Computed values

Ba₂AgAuO₄ [C2/m]; HSE06 (remark: without LO-TO splitting); highest phonon wavenumber at q = 0 (without LO–TO splitting): 609 cm-1